We ran r2SCAN+rVV10 on the band of the antisymmetric Si-O stretch of O bonded to two Si (one mode per cell) at the reacting site before the step O-SiMe3* + InMe3 → O-InMe2* + SiMe4 (earlier: SiMe3(NMe2) binds at O-H and loses NMe2 as HNMe2) on (101)-oriented alpha-cristobalite SiO2 with 4.9 Q3 Si-OH surface sites per nm² (1.6 nm² cell) (remark: such values missed their lab check in r2SCAN+rVV10) and found that its ν̃_harm is 1085 1/cm and its harmonic frequency of the deuterated isotopologue (D replacing H) is 1085 1/cm.